Simulation summary

Formula & Case & Method & Remark & Result \\
\hline
the gas-phase reaction AlMeCl2(OMe2) → AlMeCl2 + Me2O & - & a collision-limit estimate on r²SCAN-D4//PBE0-D3(BJ) & not checked against measurements & log10 of an upper bound on the high-pressure rate constant in s⁻¹ (200 °C) 5.9; log10 of an upper bound on the high-pressure rate constant in s⁻¹ (300 °C) 8.0; log10 of an upper bound on the high-pressure rate constant in s⁻¹ (400 °C) 9.5 \\
gas-phase reaction LaCp2Br → LaCp2 + Br & - & a collision-limit estimate on r²SCAN-D4//PBE0-D3(BJ) & not checked against measurements & log10 of an upper bound on the high-pressure rate constant in s⁻¹ (200 °C) -33.9; log10 of an upper bound on the high-pressure rate constant in s⁻¹ (300 °C) -25.1; log10 of an upper bound on the high-pressure rate constant in s⁻¹ (400 °C) -18.8 \\
the gas-phase reaction [B(SiH3)3]2 → 2 B(SiH3)3 & - & a collision-limit estimate on ωB97M-V//PBE0-D3(BJ) & not checked against measurements & log10 of an upper bound on the high-pressure rate constant in s⁻¹ (200 °C) -4.5; log10 of an upper bound on the high-pressure rate constant in s⁻¹ (300 °C) -0.3; log10 of an upper bound on the high-pressure rate constant in s⁻¹ (400 °C) 2.7 \\
gas-phase reaction ScCl3(py) → ScCl3 + pyridine & py: pyridine & a collision-limit estimate on r²SCAN-D4//PBE0-D3(BJ) & not checked against measurements & log10 of an upper bound on the high-pressure rate constant in s⁻¹ (200 °C) -0.2; log10 of an upper bound on the high-pressure rate constant in s⁻¹ (300 °C) 3.0; log10 of an upper bound on the high-pressure rate constant in s⁻¹ (400 °C) 5.2 \\
the gas-phase reaction Sr(NEt2)2 → Sr(NEt2) + NEt2 & - & a collision-limit estimate on ωB97M(2)//PBE0-D3(BJ) & not checked against measurements & log10 of an upper bound on the high-pressure rate constant in s⁻¹ (400 °C) -0.9 \\
gas-phase reaction Ta(GeH3)Cl4 → TaCl4 + GeH3 & - & a collision-limit estimate on r²SCAN-D4//PBE0-D3(BJ) & not checked against measurements & log10 of an upper bound on the high-pressure rate constant in s⁻¹ (200 °C) -0.8; log10 of an upper bound on the high-pressure rate constant in s⁻¹ (300 °C) 2.5 \\
the gas-phase reaction BMe2(SiCl3) → BMe2 + SiCl3 & - & a collision-limit estimate on ωB97M-V//PBE0-D3(BJ) & not checked against measurements & log10 of an upper bound on the high-pressure rate constant in s⁻¹ (200 °C) -22.5; log10 of an upper bound on the high-pressure rate constant in s⁻¹ (300 °C) -15.2; log10 of an upper bound on the high-pressure rate constant in s⁻¹ (400 °C) -10.1 \\
gas-phase reaction Mn(CF3)(CO)5 → Mn(CO)5 + CF3 & - & a collision-limit estimate on PBE0-D3(BJ) & not checked against measurements & log10 of an upper bound on the high-pressure rate constant in s⁻¹ (200 °C) -3.7; log10 of an upper bound on the high-pressure rate constant in s⁻¹ (300 °C) 0.3; log10 of an upper bound on the high-pressure rate constant in s⁻¹ (400 °C) 3.1 \\
gas-phase reaction Cu(guan) → Cu + guan & guan: N,N'-diisopropyl-2-dimethylamidoguanidinato & a collision-limit estimate on CCSD(T)//PBE0-D3(BJ) & not checked against measurements; the program warned about an electronic state & log10 of an upper bound on the high-pressure rate constant in s⁻¹ (200 °C) -15.0; log10 of an upper bound on the high-pressure rate constant in s⁻¹ (300 °C) -9.4; log10 of an upper bound on the high-pressure rate constant in s⁻¹ (400 °C) -5.5 \\
gas-phase reaction [In(NMe2)3]2 → 2 In(NMe2)3 & - & a collision-limit estimate on ωB97M-V//PBE0-D3(BJ) & not checked against measurements & log10 of an upper bound on the high-pressure rate constant in s⁻¹ (200 °C) -2.5; log10 of an upper bound on the high-pressure rate constant in s⁻¹ (300 °C) 1.4; log10 of an upper bound on the high-pressure rate constant in s⁻¹ (400 °C) 4.0 \\
gas-phase reaction Rh(C5Me5)(cod) → Rh(cod) + C5Me5 & cod: 1,5-cyclooctadiene & a collision-limit estimate on r²SCAN-D4//PBE0-D3(BJ) & not checked against measurements & log10 of an upper bound on the high-pressure rate constant in s⁻¹ (200 °C) -20.2; log10 of an upper bound on the high-pressure rate constant in s⁻¹ (300 °C) -13.0; log10 of an upper bound on the high-pressure rate constant in s⁻¹ (400 °C) -8.1 \\
the gas-phase reaction AlBr3(py) → AlBr3 + pyridine & py: pyridine & a collision-limit estimate on PBE0-D3(BJ) & not checked against measurements & log10 of an upper bound on the high-pressure rate constant in s⁻¹ (200 °C) 0.2 \\
gas-phase reaction [IrCl(CO)2]2 → 2 IrCl(CO)2 & - & a collision-limit estimate on CCSD(T)//PBE0-D3(BJ) & not checked against measurements & log10 of an upper bound on the high-pressure rate constant in s⁻¹ (200 °C) -7.1; log10 of an upper bound on the high-pressure rate constant in s⁻¹ (300 °C) -2.4; log10 of an upper bound on the high-pressure rate constant in s⁻¹ (400 °C) 0.8 \\
gas-phase reaction Cu(allyl)2 → Cu(allyl) + allyl & - & a collision-limit estimate on CCSD(T)//PBE0-D3(BJ) & not checked against measurements; a large T1 diagnostic; the program warned about an electronic state & log10 of an upper bound on the high-pressure rate constant in s⁻¹ (200 °C) 1.7 \\
gas-phase reaction TiH(OMe)3 → Ti(OMe)3 + H & - & a collision-limit estimate on ωB97M(2)//PBE0-D3(BJ) & not checked against measurements & log10 of an upper bound on the high-pressure rate constant in s⁻¹ (200 °C) -10.4; log10 of an upper bound on the high-pressure rate constant in s⁻¹ (300 °C) -5.6; log10 of an upper bound on the high-pressure rate constant in s⁻¹ (400 °C) -2.2 \\